First-principles data

Formula & Space group & Case & Method & Remark & Result \\
\hline
melilite-type Ba$_{2}$CuGe$_{2}$O$_{7}$(100) & - & film 8.5 angstroms in thickness & r2SCAN+rVV10 & - & ionization potential 4.11 eV \\
rhombohedral GeSc$_{2}$Te$_{4}$ & R3m & P$_{\mathrm{Te}}$ (site 1 of 4), 6.25% P substitution & rev-vdW-DF2 & - & mean density of states in a window of roughly ±0.4 eV centred on E$_{F}$ 0.261 states/eV per atom \\
cubic Hf$_{3}$Si & Pm-3n & Sc$_{\mathrm{Hf}}$, substitution level 1/24 & r2SCAN & - & ΔE$_{sub}$ -0.07 eV \\
rhombohedral Cs$_{4}$RbCuSb$_{2}$ & R-3m & Cu$_{\mathrm{Sb}}^{×}$, 32 atoms/cell & r2SCAN & - & total spin magnetic moment of the cell 2 Bohr magnetons; maximum local spin moment 0.067 Bohr magnetons \\
hexagonal SrIrZn$_{2}$ & P6$_{3}$/mmc & Au$_{\mathrm{Zn}}$, substitution level 1/16 & r2SCAN & - & mean density of states in a window of roughly ±0.4 eV centred on E$_{F}$ 0.481 states/eV per atom \\
tetragonal Pd$_{2}$AgSn & P4/mmm & Ag$_{\mathrm{i}}^{×}$, pure-element reservoirs, 32-atom supercell & r2SCAN & doubtful: a label or description may not fit the structure that was computed & formation energy E$_{f}$ 2.96 eV \\
monoclinic Sn$_{3}$O$_{4}$ & P2$_{1}$/c & Lu$_{\mathrm{Sn}}$ (3-fold site), substitution level 1/12 & rev-vdW-DF2 & - & ΔE$_{sub}$ -2.39 eV \\
tetragonal Sr$_{8}$Ag & I4/mmm & - & MACE-MPA-0 (machine-learned potential) & - & mean atomic volume 49.2 A^3/atom \\
CsRb4Br5 & Immm & Sr substituting for Rb (site 2 of 2), 1 in 12 & PET-OMat-S (machine-learned potential) & - & ΔE$_{sub}$ 0.13 eV \\
tetragonal MgZn$_{2}$SSe$_{2}$(100) & I-4m2 & film 9.9 angstroms in thickness & r2SCAN & - & E$_{vac}$ − E$_{CBM}$ 3.47 eV \\
tetragonal Ag$_{9}$ZnIn$_{2}$ & P4/mmm & In$_{\mathrm{Ag}}^{×}$ (site 3 of 4), 24 atoms/cell & HSE03 & - & mean density of states in a window of roughly ±0.4 eV centred on E$_{F}$ 0.245 states/eV per atom \\
tetragonal InSn$_{2}$Te$_{4}$(110) & I-42d & film 7.4 angstroms in thickness & HSE06 & - & mean density of states in a window of roughly ±0.2 eV centred on E$_{F}$ 0.306 states/eV per atom \\
orthorhombic SbPS$_{3}$ & Pmn2$_{1}$ & - & HSE06+D3(BJ) & doubtful: it includes the strain energy of another functional's geometry & Sb$_{2}$S$_{3}$–P$_{2}$S$_{3}$ mixing energy (Pnma endmembers as reference) 48.54 meV/atom \\
tetragonal BaSc$_{4}$Al$_{5}$ & P4/mmm & - & PET-MAD-S 1.6 (machine-learned potential) & without LO-TO splitting & highest phonon wavenumber at q = 0 (without LO–TO splitting) 285 1/cm \\
Nb4Te5S & Cm & - & SCAN+rVV10 & doubtful: it includes the strain energy of another functional's geometry & Nb$_{2}$Te$_{3}$–Nb$_{2}$S$_{3}$ mixing energy (C2/m endmembers as reference) 35.09 meV/atom \\
tetragonal Hf$_{2}$Ge & I4/mcm & Be$_{\mathrm{Ge}}$, 12.5% Be substitution & r2SCAN & - & mean density of states in a window of roughly ±0.4 eV centred on E$_{F}$ 0.543 states/eV per atom \\